Computed values

According to MACE-MPA-0 (machine-learned potential), a neutral Ta-on-Eu antisite defect (TaEu) in tetragonal EuTa2O6 [#123] (36-atom simulation cell, with respect to the elemental phases) has an energy of formation of 6.9 eV.